- Ti2ON2 (P1, No. 1): HSE06 with spin-orbit coupling where it matters, at 300 K electron density-of-states effective mass (HSE06) 0.80 m₀